Calculations on HfPtS2Se2 (P3m1) with MS2 yield a calculated energy band gap of 0.57 eV.